First-principles data

## I-42d CuInTe2(110) on F-43m CuI(110)
r2SCAN+rVV10 results
remark: not checked against measurements
VBM of the film relative to the substrate: 0.16 eV
CBM of the film relative to the substrate: -1.08 eV

## P4/nmm Bi2OS2(001) on R3m BaTiO3(11-20)
r2SCAN+rVV10 results
work of separation per unit area: 0.58 J/m^2
minimum interfacial distance: 2.59 Å
interface dipole barrier: 0.68 eV

## I-42d AgInS2(110) on I-42d AgGaSe2(110), fit 2
r2SCAN+rVV10 with HSE06 band edges results
remark: not checked against measurements
VBM of the film relative to the substrate: -0.34 eV
CBM of the film relative to the substrate: -0.27 eV

## La0.5Y0.5InO3/Sr0.5Pb0.5HfO3 interface (substrate: Sr0.5Pb0.5HfO3(001))
a dielectric-dependent hybrid+SOC results
remark: this method failed a lab check: barrier for electrons
CBM of the second layer relative to the first layer: 0.124 eV

## Al0.125Ga0.875As0.875P0.125/In0.3125Al0.6875As on Al0.5Ga0.5As(110)
HSE06+SOC results
CBM of the second layer relative to the first layer: -0.012 eV
VBM of the first layer relative to the second layer: 0.092 eV
calculated energy gap of the first layer: 1.497 eV
calculated energy gap of the second layer: 1.578 eV

## CuGaS2 (110) on a cubic ZnS (110) substrate
r2SCAN+rVV10 results
work of separation per unit interface area: 1.31 J/m^2
minimum distance across the interface: 2.28 Å
interface dipole potential step: 0.16 eV

## amorphous Zr0.8La0.2O1.38N0.35/GaN
r2SCAN with hybrid band edges results
remark: a learned potential made the glass; this method failed a lab check: barrier for electrons
conduction-band offset ΔE_c (insulator relative to the semiconductor): 1.048 eV

## TaS2 (0001) on a SrTe (100) substrate
r2SCAN+rVV10 results
minimum interfacial distance: 3.14 Å
interface dipole barrier: 1.50 eV

## Ga7Te10 (01-12) on an AgTaF6 (001) substrate
r2SCAN+rVV10 results
work of separation per unit area: 0.63 J/m^2
minimum interfacial distance: 1.94 Å
interface dipole barrier: -0.28 eV

## P63/mmc Nb2GaC(10-10) on P-4m2 InGaSb2(100) [zincblende (110)]
r2SCAN+rVV10 with HSE06 band edges results
remark: this method failed a lab check: a barrier's change between two metals on one substrate
electron barrier height: 0.01 eV
hole barrier height: 0.10 eV

## crystalline Mo3Nb/amorphous ZrO2, interfacial oxygen 7 nm⁻²
DFT (r2SCAN) results
remark: a learned potential made the glass; this method failed its lab check
eWF: 4.166 eV

## zinc-blende BN (110) on a NiAl (110) substrate
r2SCAN+rVV10 results
remark: this method missed its lab check
film material's bulk k-value (static, out-of-plane): 6.94
bulk ε_∞,zz of the film material (z along the film normal): 4.47

## Ni3Sn4 in contact with InGaAs2 (001)
DFT (r2SCAN) results
interfacial energy per unit area (γ_int): 0.94 J/m^2

## Cu2MgSiSe4 (010)/CaZn2As2 (10-11) heterojunction
r2SCAN+rVV10 with HSE06 band edges results
VBM of the film relative to the substrate: -1.31 eV
CBM of the film relative to the substrate: -0.41 eV

## a-SiO2/largely crystalline HfO2 with a mixed MgO_x–VO_x layer (75% Mg, 25% V)
DFT (r2SCAN) results
remark: a learned potential made the glass
ΔV_th: -0.298 V
added thickness: 2.009 Å
energy per cation relative to the crystalline oxide: -0.011 eV

## Cmcm FeAl6(001) on P63/mmc MoTe2(0001)
r2SCAN+rVV10 with HSE06 band edges results
remark: this method failed a lab check: a barrier's change between two metals on one substrate
electron barrier height: 0.30 eV
hole barrier height: 0.90 eV